DFT results

Ag2CuSiS4 in I-4, Sb_Cu center, 1 in every 4 substituted by MS-PBEl → electronic DOS in a window of about ±0.4 eV centered on the Fermi energy 0.470 states/eV per atom
B2 NiMn in Pm-3m, Cu substituting for Mn, 1 in 16 by SOGGA → electronic DOS in a window of about ±0.4 eV centered on the Fermi energy 0.704 states/eV per atom, spin polarisation near the Fermi level -40.01 %, total spin magnetic moment of the cell 65.99 μ_B, max. atomic spin moment m_s 3.496 μ_B
ScPtAl in Pnma, Sc_Pt^0 center, 24-atom host supercell by PBEsol → electronic DOS in a window of about ±0.4 eV centered on the Fermi energy 0.614 states/eV per atom
CaYIr2Ga in C2, neutral Ir vacancy, 35-atom cell by PBEsol → electronic DOS in a window of about ±0.4 eV centered on the Fermi energy 0.520 states/eV per atom
La4Ni3CO7 in Immm, well-separated dopants by OFR2 → electronic DOS in a window of about ±0.4 eV centered on the Fermi energy 0.266 states/eV per atom, spin polarisation near the Fermi level -10.24 %, max. atomic spin moment m_s 0.584 μ_B
Pd4Ga3Ge in R3, B_i^0 center, 32-atom host supercell by HSE06 → electronic DOS in a window of about ±0.4 eV centered on the Fermi energy 0.236 states/eV per atom
CrIr2Rh in I-4m2 by LDA → electronic DOS in a window of about ±0.4 eV centered on the Fermi energy 0.998 states/eV per atom, spin polarisation near the Fermi level 13.58 %, max. atomic spin moment m_s 1.069 μ_B
InAl5P4Sb2 in P3m1, neutral Al-on-Sb antisite (next to 1 Al and 3 In), 48-atom cell by r2SCAN-L (remark: doubtful: the average over energy may be far from the value at the Fermi level itself, and can even change the other way) → electronic DOS in a window of about ±0.4 eV centered on the Fermi energy 0.061 states/eV per atom
V8Zn in I4/mmm, neutral V vacancy (next to 13 V and 1 Zn), 27-atom cell by HSE06 → electronic DOS in a window of about ±0.4 eV centered on the Fermi energy 0.834 states/eV per atom
Cu3AsS4 in I-42m, Ge_Cu center (site 1 of 2), 1 in every 12 substituted by PBEsol → electronic DOS in a window of about ±0.4 eV centered on the Fermi energy 0.330 states/eV per atom
trigonal BaSi2 in P-3m1, Ta substituting for Ba, 11.1% Ta by PBEsol → electronic DOS in a window of about ±0.4 eV centered on the Fermi energy 0.440 states/eV per atom
Sc4RhPd2Ga in R-3m, Cu_Pd center, 1 in every 8 substituted by r2SCAN+SOC → electronic DOS in a window of about ±0.4 eV centered on the Fermi energy 0.555 states/eV per atom
AlB2-type YB2 in P6/mmm, Cd substituting for Y, 1 in 8 by PBEsol → electronic DOS in a window of about ±0.4 eV centered on the Fermi energy 0.278 states/eV per atom
FeAl6 in Cmcm, Sn_Fe center, 1 in every 4 substituted by WC → electronic DOS in a window of about ±0.4 eV centered on the Fermi energy 0.435 states/eV per atom
Co7Cu3 in P3m1 by r²SCAN → electronic DOS in a window of about ±0.4 eV centered on the Fermi energy 0.658 states/eV per atom, spin polarisation near the Fermi level -59.19 %, max. atomic spin moment m_s 1.791 μ_B
IrPd3Ni4Si8 in Cm, C_i^0 center, 32-atom host supercell by vdW-DF-C09 → electronic DOS in a window of about ±0.4 eV centered on the Fermi energy 0.306 states/eV per atom
ZrPtSe2Te2 in P3m1 by r2SCAN+SOC → electronic DOS in a window of about ±0.4 eV centered on the Fermi energy 0.203 states/eV per atom
Sn4AsSeS2 in P2/m, S_As^0 center, 32-atom host supercell by HSE12 → electronic DOS in a window of about ±0.4 eV centered on the Fermi energy 0.244 states/eV per atom
Mo2Rh12SnGe in I4/mmm by r²SCAN → electronic DOS in a window of about ±0.4 eV centered on the Fermi energy 0.662 states/eV per atom, excess enthalpy over a mechanical mixture of P4/mmm MoRh6Sn and P4/mmm MoRh6Ge 6.687 meV per atom
Hf10Ga6C in P-31m, neutral Hf vacancy (site 3 of 3), 34-atom cell by HSE06 → electronic DOS in a window of about ±0.4 eV centered on the Fermi energy 0.500 states/eV per atom
Sr3In11 in C2/m, Pb_In center (10-fold site), 1 in every 22 substituted by r²SCAN → electronic DOS in a window of about ±0.4 eV centered on the Fermi energy 0.364 states/eV per atom
HfTiP in P31m, neutral Ti vacancy, 27-atom cell by EV93 → electronic DOS in a window of about ±0.4 eV centered on the Fermi energy 0.575 states/eV per atom
Hf3Zr3GaBi2 in P-62m by HSE06 → electronic DOS in a window of about ±0.4 eV centered on the Fermi energy 0.300 states/eV per atom
Ta2AuAl in Immm, Cu_Au center, 1 in every 9 substituted by HSE06 → electronic DOS in a window of about ±0.4 eV centered on the Fermi energy 0.439 states/eV per atom
PdNi2InSb in P3m1 by HSE06 → electronic DOS in a window of about ±0.4 eV centered on the Fermi energy 0.376 states/eV per atom
CrSnO4 in I-4m2 by optB88-vdW → electronic DOS in a window of about ±0.4 eV centered on the Fermi energy 0.288 states/eV per atom, spin polarisation near the Fermi level 98.55 %, max. atomic spin moment m_s 1.932 μ_B
HfZrTa2Sn2 in Fmm2 by PBEsol → electronic DOS in a window of about ±0.4 eV centered on the Fermi energy 0.557 states/eV per atom, shear modulus (VRH average) 41.69 GPa, aggregate Young's modulus Y (VRH) 114.0 GPa, Poisson's ratio (Hill) 0.367, speed of sound (longitudinal, polycrystalline) 4.110 km s⁻¹, v_t (polycrystal) 1.885 km s⁻¹
rock-salt TiC in Fm-3m, La_Ti center, 1 in every 16 substituted by PBEsol → electronic DOS in a window of about ±0.4 eV centered on the Fermi energy 0.201 states/eV per atom
NbB2 in P63/mmc by LDA → electronic DOS in a window of about ±0.4 eV centered on the Fermi energy 0.127 states/eV per atom
RuB in Immm, Fe_Ru center, 25% Fe doping by optB88-vdW → electronic DOS in a window of about ±0.4 eV centered on the Fermi energy 0.426 states/eV per atom
Y3Ag2Al7 in C2/m, Ni_Al center (6-fold site), 1 in every 21 substituted by GAM → electronic DOS in a window of about ±0.4 eV centered on the Fermi energy 0.446 states/eV per atom
BaLaPd2Ga2 in P-3m1, Au substituting for Pd, 1 in 8 by PBEsol → electronic DOS in a window of about ±0.4 eV centered on the Fermi energy 0.780 states/eV per atom